Simulation summary

We ran MACE-MPA-0+D3(BJ) (machine-learned potential) on the tungsten molybdenum selenide W3MoSe8 (Imm2) (+0.8% biaxial strain parallel to (010)) and found that its atomic volume is 20.9 A^3/atom.

When Li6CSe (P-6m2) is calculated with DFT (PBE), the bulk modulus B_0 is 35 GPa.

When the hafnium niobium molybdenum silicide HfNb2MoSi4 (Pmmm) (under 10 GPa) is calculated with DFT (PBE), the near-Fermi-level density of states (DOS, window half-width ≈ 0.2 eV) is 0.526 states/eV per atom.

We ran DFT (PBE) on KHgSb (P63/mmc) and found that its formation energy per atom is -0.37 eV atom⁻¹.

We ran PBE+SOC on the indium vanadium carbide InVC2 (P3m1) (ordering with P3m1 symmetry, 40% of pairs unlike) (remark: doubtful: a label or description may not fit the structure that was computed) and found that its near-Fermi-level density of states (DOS, window half-width ≈ 0.4 eV) is 0.347 states/eV per atom.

We ran DFT (PBEsol) on the cadmium sulfide CdS (P6_3mc) and found that its lowest optical phonon frequency at Γ (imaginary shown as negative) is 36.66 cm-1.

When Ta2O5 (Pmm2) (+1.5% uniaxial strain along [010]) is calculated with DFT (PBEsol), the directionally averaged hole effective mass (harmonic mean) is 1.854 m_e, the E(ε) − E(0) is 1.819 meV per atom and the applied uniaxial stress (σ > 0 for tension) is 3.358 GPa.

When CuCdZn2O4 (Pm) is calculated with DFT (PBE), the net magnetic moment μ is 0.13 μB/atom.

We ran HSE06@PBE on Cd3TeO6 (P2_1/c) (+3% biaxial strain parallel to (010)) and found that its calculated band gap E_g is 1.94 eV.

We ran DFT (PBEsol) on PrBi2O4I (P4/mmm) (at 16 GPa) and found that its near-Fermi-level density of states (DOS, window half-width ≈ 0.2 eV) is 1.062 states/eV per atom, its electron spin polarization in an energy window around E_F is 96.23 % and its largest single-site spin moment (m_max) is 1.710 μB.

When the cobalt phosphide CoP4 (Immm) is calculated with DFT (PBEsol), the atomic volume is 14.5 A^3/atom.

We ran DFT (PBEsol) on the strontium scandium bismuth oxide Sr2ScBiO6 (C2/c) (in the unit cell of Sr2ScTaO6) and found that its calculated band gap E_g is 2.32 eV.

When the manganese germanide MnGe2 (I4/mcm) is calculated with DFT (PBEsol), the near-Fermi-level density of states (DOS, window half-width ≈ 0.2 eV) is 0.594 states/eV per atom, the electron spin polarization in an energy window around E_F is -4.52 % and the largest single-site spin moment (m_max) is 1.580 μB.

When the tin bismuth selenide SnBi2Se4 (Fmmm) is calculated with DFT (PBEsol), the near-Fermi-level density of states (DOS, window half-width ≈ 0.4 eV) is 0.291 states/eV per atom and the energy difference ΔE with respect to the I-4m2 ordered configuration is 32.59 meV per atom.

When SrCa2Mn2O6 (I4/mmm) is calculated with DFT (r2SCAN), the largest single-site spin moment (m_max) is 3.410 μB.

In the lab, MnSi (P213) shows a formation enthalpy of -58.62 kJ/mol. When the manganese silicide MnSi (Pm-3m) is calculated with DFT (r2SCAN) (remark: doubtful: it includes the strain energy of another functional's geometry), the formation energy per atom is -0.12 eV atom⁻¹.

When BiSbTe3 (Immm) is calculated with DFT (PBEsol), the near-Fermi-level density of states (DOS, window half-width ≈ 0.2 eV) is 0.626 states/eV per atom.

We ran PBE+D3(BJ) on the hafnium titanium selenide HfTi4Se10 (P-3m1) (under 3 GPa) and found that its near-Fermi-level density of states (DOS, window half-width ≈ 0.4 eV) is 0.298 states/eV per atom.

We ran PBEsol+D3 on RbSn2As3O12 (R-3) (in the unit cell of RbSn2P3O12) and found that its directionally averaged hole effective mass (harmonic mean) is 2.677 m_e.

When ZrCS (C2/m) is calculated with DFT (PBE), the near-Fermi-level density of states (DOS, window half-width ≈ 0.2 eV) is 0.244 states/eV per atom.

When Si3CSn2 (P3m1) (+1.5% biaxial strain parallel to (0001)) is calculated with rev-vdW-DF2, the near-Fermi-level density of states (DOS, window half-width ≈ 0.2 eV) is 0.112 states/eV per atom, the E(ε) − E(0) is 4.520 meV per atom and the average in-plane normal stress (+ tensile, − compressive) is 2.344 GPa.

When a sheet of NiI2 is calculated with DFT (PBE), the largest single-site spin moment (m_max) is 1.288 μB.

We ran DFT (PBE) on the gallium aluminum nitride Ga3AlN4 (R-3m) (+0.75% biaxial strain parallel to (0001)) and found that its ε_⊥ (normal to the (0001) plane) is -0.169 %.

When Al2PAs (R3m) is calculated with DFT (PBEsol), the calculated band gap E_g is 1.30 eV.